Simulation summary

Within DFT (r2SCAN), BaInIO6 in P312, #149 is found to have an rms atomic displacement of barium per Cartesian direction at 0 K of 0.039 angstrom, an rms atomic displacement of indium per Cartesian direction at 0 K of 0.035 angstrom, an rms atomic displacement of iodine per Cartesian direction at 0 K of 0.031 angstrom and an rms atomic displacement of oxygen per Cartesian direction at 0 K of 0.059 angstrom.
Within DFT (r2SCAN), EuIr2Si2 in I4/mmm, #139 is found to have an absolute value of eQV_zz/h at the iridium nucleus of 8.64 MHz and a position of the highest-frequency peak in the iridium NQR spectrum of 4.45 MHz.
Within r²SCAN+SOC, Rb2EuCl4 in I4/mmm, #139 is found to have an anisotropy constant K of 0.24 MJ/m³ and a magnetic anisotropy energy (MAE) of 0.38 meV per magnetic atom.
Within HSE06+SOC, hole carriers in PdSi3P2 in P1, #1 is found to have a thermopower at 900 K for a doping level of 1e+18 cm⁻³ of -28 μV K⁻¹.